DFT results

hydroxylated hexagonal La2O3(0001) surface with 10.0 OH/nm², reaction O-H* + O-AlEt2* → (O)2AlEt* + C2H6 (later ligand exchange; following O-H* + AlEt3 → O-AlEt2* + C2H6; the grafted Al is bonded to one O and one OH of the surface), surface supercell of 1.20 nm²; rev-vdW-DF2//r2SCAN+rVV10 (remark: r2SCAN+rVV10 missed its lab check on barriers; may be largely strain; other bonds change too); activation barrier 1.04 eV; reverse barrier (from the adsorbed products) 1.93 eV
hydroxylated rutile SnO2(110) with surface densities of 4.7 terminal and 4.7 bridging OH per nm², surface Sn atom (bonded to 5 O, and to O of the adsorbate; 1.9 Å below the adsorbate-free surface's top heavy atom) beside the adsorbed product of the step OH* + H2O2 → OOH* + H2O, at a coverage of 0.78/nm²; r2SCAN ΔSCF on r2SCAN+rVV10 geometries (remark: its lab check passed, but had no case like this; its calibration, in a metal, may not carry over; the product may have lower forms); core-level Sn 3d5/2 binding energy (from the vacuum level of the adsorbate-free surface, calibrated to one measured line) 492.10 eV
H/Si(100)-(2×1) with H-Si-Si-H dimers, etch step (*Si)2(*SiH)Si• + CCl4(g) → (*Si)2(*SiH)SiCl + CCl3(g) (the dangling bond taking Cl from CCl4), in-plane cell area of 1.18 nm²; HSE06-D3(BJ)//r2SCAN+rVV10 (remark: its k-points omit Γ, so the gap may be too wide); calculated gap of the thin slab with its surface states (before the step) 1.47 eV; highest occupied level of the slab (before the step, relative to vacuum) -5.29 eV; lowest unoccupied level of the slab (before the step, relative to vacuum) -3.82 eV; calculated gap of the thin slab with its surface states (after the step, with any gaseous product gone) 2.10 eV; highest occupied level of the slab (after the step, with any gaseous product gone, relative to vacuum) -5.71 eV; lowest unoccupied level of the slab (after the step, with any gaseous product gone, relative to vacuum) -3.61 eV
SiO2 on the polar faces of GaN, Ga atom (bonded to 3 N at 2.01 to 2.04 Å and 1 Si at 2.48 Å; 1.8 Å from the defect's centre; 0.5 Å into the GaN from the interface at the Ga face (0001) of GaN) at an O vacancy (charge 0; 0.7 Å into the amorphous SiO2 from the interface at the Ga face (0001) of GaN) in a stack; HSE06 ΔSCF (remark: atoms' shifts narrowly missed their lab check; one small model of the interface); core-level Ga 2p binding-energy shift (relative to the mean line inside the GaN without the defect) -0.37 eV
gas-phase oxidative addition TaHCp2 + N2H4 → TaH(NH2)2Cp2; ωB97X-D3(BJ); N-N distance (broken bond, in the product) 2.61 Å; N-N Mayer bond order (broken bond, in the product) 0.00; Ta-N distance (shorter new bond in the product) 2.05 Å; Ta-N Mayer bond order (shorter new bond in the product) 1.23; Ta-N distance (longer new bond in the product) 2.15 Å; Ta-N Mayer bond order (longer new bond in the product) 0.95
monolayer PtS2 on a polar monolayer of CuGaP2Se6, √3×√3 on 1×1 cells, rotated by 30°, the polar layer strained to fit, the polar layer's dipole towards PtS2, which lies on its side with the Cu; rev-vdW-DF2 with spin-orbit coupling (remark: not checked against measurements; the polarity is only the starting one, as the polar layer doesn't keep both); valence band maximum relative to the vacuum above (at K in the supercell's folded zone) -5.477 eV; share of the valence band maximum on layer 1 from the bottom 98 %; share of the valence band maximum on layer 2 from the bottom 2 %; conduction band minimum relative to the vacuum above (at K in the supercell's folded zone) -4.881 eV; share of the conduction band minimum on layer 1 from the bottom 88 %; share of the conduction band minimum on layer 2 from the bottom 12 %
Si0.5Ge0.5(100)-(2×1):H surface (initially one H per dimer atom) with HF added at a coverage of 1.6 nm⁻², recoil ejection of H from the surface, one trajectory with 3.326 eV imparted along the outward normal to the topmost atom, H, held to the surface by 1 H-Ge bond, 1.22 nm² surface cell at 0 K; r2SCAN molecular dynamics; rise of the H (at 2.26 fs) 0.53 Å; rise of the H (at 5.24 fs) 1.05 Å; rise of the H (at 9.7 fs) 1.56 Å; rise of the H (at 16.01 fs) 2.05 Å
Ge on W's site in amorphous Ni55W45, mean over sites; RPBE on r2SCAN geometries (remark: not checked against measurements; a learned potential made the glass; some hops end in hardly any well; only 1 site gave a value; sites were chosen for an easy hop of the host's atom); barrier to hop into a neighbouring W vacancy 0.08 eV
Ir(111) surface with a 1/4 ML (2×2) oxygen overlayer in fcc hollow sites, surface Ir atom (bonded to 9 Ir, and to Cl of the adsorbate; 1.2 Å below the adsorbate-free surface's top heavy atom) beside intact adsorbed SiH3Cl, at a coverage of 0.98/nm²; r2SCAN+rVV10 (remark: at best metastable, as a reacted form is lower); shortest bond length Ir-Ir 2.72 Å; longest bond length Ir-Ir 2.73 Å; bond length Ir-Cl (to the adsorbate) 2.55 Å
Ni2Al3 (space group P-3m1), vacancy-assisted Cr migration, on the Al sublattice, in a pair with one Al vacancy; optB86b-vdW on r2SCAN geometries (remark: the same calculation in r2SCAN missed its lab check; an upper bound); activation energy of diffusion at a fixed vacancy concentration 0.55 eV
amorphous In-Ga oxide (In:Ga = 1:5), Ga atom (with a share of the trapped electrons; neighbours O at 1.95, 1.97 and 2.00 Å; H at 1.77 Å; nearest metal Ga at 2.52 Å; 1.34 Å from the defect) at an O vacancy holding one H (charge -1; as H on metal; the missing O was bonded to 1 In and 2 Ga; nearest metals Ga at 1.3 Å, Ga at 2.0 Å, In at 2.2 Å, Ga at 3.5 Å and Ga at 3.6 Å); r2SCAN meta-GGA (remark: such values missed their lab check; a learned potential made the glass; metals trap two of the electrons, and in HSE06 such forms are almost never as stable as charge +1); quadrupole coupling C_Q of ⁷¹Ga 17.5 MHz; field-gradient asymmetry η 0.75
amorphous In-Ga-Zn oxide (In:Ga:Zn = 3:1:1), In atom (bonded to 5 O; 3.37 Å from the defect) at an O vacancy with one H 3.9 Å away (charge -1; as H on metal; the missing O was bonded to 2 In and 1 Zn; the metals nearest to the vacant site are Ga at 1.1 Å, Zn at 1.8 Å, Zn at 2.0 Å, In at 3.3 Å and Zn at 3.4 Å); LAK on r2SCAN geometries (remark: such values missed their lab check, which had only other elements; a learned potential made the glass; it may ionize in a larger cell; metals trap two of the electrons, and in HSE06 such forms are almost never as stable as charge +1); quadrupole coupling C_Q of ¹¹⁵In 218 MHz
Rh (space group Fm-3m), yttrium impurity atoms dissolved; optB86b-vdW on r2SCAN geometries (remark: the same calculation in r2SCAN missed its lab check on differences between solutes); equilibrium activation energy of diffusion by vacancies, from its most stable site 3.34 eV
baddeleyite (ZrO2), O monovacancy complexed with a Nb dopant on a Zr site, charge -2, spin 1/2, on the O site with 4 Zr at a mean 2.21 Å, about C1 symmetry, nucleus: Zr with 7 O at 2.05 to 2.28 Å, 3.47 Å from the atom with the most spin; HSE06 hybrid DFT (remark: hardly checked against measurements for such a metal; the isotropic part lacks core polarization); axial ⁹¹Zr hyperfine coupling b (A∥ = a + 2b) 0.50 MHz
reaction SiH2I2* → SiHI2* + H* on Si-terminated PtSi(011) (axes b < a < c) precovered with 3.8 CH3 per nm², A = 1.58 nm²; harmonic transition-state theory on rev-vdW-DF2 (remark: this method missed its lab check on clean surfaces' barriers; any barrier to entering the layer is left out); log10 of the reaction probability per collision from the gas (300 °C, if the layer doesn't block it) -1.6
ScAl (space group Pm-3m), substrate-free layer, 1.91 nm thick, parallel to the (110) plane, 8-layer slab; r2SCAN meta-GGA (remark: not checked against measurements); excess energy over the bulk crystal (0 K) 0.171 eV/atom; excess energy per nominal surface area (0 K) 1.36 J/m²